compound & space group & theory & G [GPa] & Young's modulus of elasticity [GPa] \\
\hline
Y₃N₂F₂ & R3̄m & r2SCAN+D4 & 81 & 200 \\